First-principles data

[r2SCAN on r2SCAN+rVV10 geometries] antimony-doped 2H-MoTe2 (P63/mmc) at a doping concentration of 1.6×10²¹ cm⁻³ (6.25% of Te sites), neutral dopants periodically arranged in the layered bulk, cell fixed to the undoped r2SCAN+rVV10 one, spin-orbit interaction omitted (remark: not checked against measurements; its carriers are neither clearly free nor bound): energy of the conduction valley at K relative to the band edge in the undoped host = 0.139 eV, change on doping of the K conduction-band valley energy relative to E_C = 0.016 eV, energy of the K valence-band valley below the valence-band maximum in the undoped host = 0.071 eV
[r2SCAN on r2SCAN+rVV10 geometries] 2H-MoTe2 (P63/mmc) with W on 4.17% of the Mo sites (5.4×10²⁰ cm⁻³), bulk layered crystal, periodic array of neutral dopants, at the undoped r2SCAN+rVV10 lattice, no spin-orbit coupling (remark: not checked against measurements): energy of the conduction valley at K relative to the band edge in the undoped host = 0.139 eV, change on doping of the K conduction-band valley energy relative to E_C = 0.000 eV, energy of the K valence-band valley below the valence-band maximum in the undoped host = 0.071 eV, doped-minus-undoped depth of the valence valley at K below the valence band edge = -0.005 eV
[r2SCAN on r2SCAN+rVV10 geometries] iodine-doped 2H-MoTe2 (P63/mmc) at a doping level of 5.4×10²⁰ atoms/cm³ (2.08% Te-site substitution), neutral dopants periodically arranged in the layered bulk, cell fixed to the undoped r2SCAN+rVV10 one, spin-orbit interaction omitted (remark: not checked against measurements): energy of the conduction valley at K relative to the band edge in the undoped host = 0.139 eV, change on doping of the K conduction-band valley energy relative to E_C = 0.031 eV, energy of the K valence-band valley below the valence-band maximum in the undoped host = 0.071 eV, doped-minus-undoped depth of the valence valley at K below the valence band edge = -0.006 eV
[TASK on r2SCAN+rVV10 geometries] technetium-doped 2H-MoTe2 (P63/mmc) at a doping level of 5.4×10²⁰ atoms/cm³ (4.17% Mo-site substitution), bulk, supercell with neutral dopants, fixed undoped r2SCAN+rVV10 lattice, Wyckoff site symmetry mm2, spin-orbit coupling omitted (remark: not checked against measurements; another form is close in energy, and other methods may prefer it): energy of the conduction valley at K relative to the band edge in the undoped host = 0.027 eV, change on doping of the K conduction-band valley energy relative to E_C = 0.017 eV, energy of the K valence-band valley below the valence-band maximum in the undoped host = 0.040 eV, doped-minus-undoped depth of the valence valley at K below the valence band edge = -0.007 eV